Calculated properties

formula  space group  system  functional  result
TlHF2  -  slab cut parallel to the (100) plane, about 9 Å thick (on the ordered crystal's own axes)  sX-LDA  theoretical minimum direct energy gap 4.332 eV
MgLa2Ge2  P4/mbm  -  rev-vdW-DF2  DOS within ~0.4 eV of E_F 0.406 states/eV per atom
Pt-Pd-Ag compound PtPd2Ag6  No. 12  (100) surface, 8.4 Å film  r2SCAN  mean distance to the closest neighbouring atom 2.772 Å; slab thickness between the outermost nuclei 7.037 Å; shortest interatomic contact 2.695 Å
Mn6Rh5Pd  Cmmm  -  r2SCAN  speed of sound (longitudinal, polycrystalline) 5.464 km s⁻¹; transverse elastic wave velocity in the polycrystal 2.982 km s⁻¹; θ_D^el 410.4 K